DFT results

Cu in Fm-3m, No. 225, ordered Bi-for-Cu substitution (1 per 16 Cu sites), neutral Cu15Bi cell of space group Im-3m, uniaxial tension along [110], other stress components relaxed by DFT-r2SCAN => distance between the Cu-Cu neighbours that the load stretches most (at 0% tensile strain) 2.491 Å, distance between the Cu-Cu neighbours that the load stretches most (at 1% tensile strain) 2.523 Å, distance between the Cu-Cu neighbours that the load stretches most (at 2.5% tensile strain) 2.570 Å, distance between the Cu-Cu neighbours that the load stretches most (at 5% tensile strain) 2.659 Å, distance between the Cu-Cu neighbours that the load stretches most (at 6.2% tensile strain) 2.705 Å, distance between the Cu-Cu neighbours that the load stretches most (at 6.9% tensile strain) 2.729 Å